DFT results

[HSE06 on r2SCAN geometries] InGaZnO4 (amorphous, quench rate = 3 K/ps), Ga atom (neighbours O at 1.79, 1.84, 1.87 and 1.89 Å; nearest metal Zn at 2.90 Å; 4.47 Å from the defect) at an O vacancy (charge +1; the missing O was bonded to 1 Ga and 2 Zn; nearest metals Ga at 1.8 Å, Zn at 2.1 Å, Zn at 2.1 Å, Zn at 3.2 Å and Zn at 3.5 Å) (remark: a learned potential made the glass; this form is never the stable one in HSE06): s-channel spin population in the atom's projector augmented-wave sphere = 0.003 electrons, p spin population ρp inside the atom's PAW sphere = 0.004 electrons, d-projected spin population within the atomic PAW sphere = 0.001 electrons